DFT results

| Compound | Symmetry | Functional | Maximum site-projected spin moment [μB] | observed |
|---|---|---|---|---|
| RbCoSiO4 | Pnma | PBE+U | 3.050 | - |
| MoK3Br6 | Fm-3m | DFT (PBEsol) | 2.293 | - |
| ZrFe2SrO6 | R32 | r2SCAN meta-GGA | 3.955 | - |
| NaFeO2 | C2/m | AM05 | 3.778 | NaFeO2 (β, Pna21): ordered moment 4.2 μB (for Fe, 290 K) |
| NaCl-type neodymium monoselenide | - | HSE06 hybrid DFT | 2.966 | ordered moment 1.57 μB (cubic, for Nd, 4.2 K) |
| SnIn2CuO6 | P-6m2 | HSE06 hybrid DFT | 0.803 | - |
| VMnF5 | C2/c | PBE+U | 4.690 | - |
| CrNa2I6O18 | P-1 | PBE+U | 2.130 | - |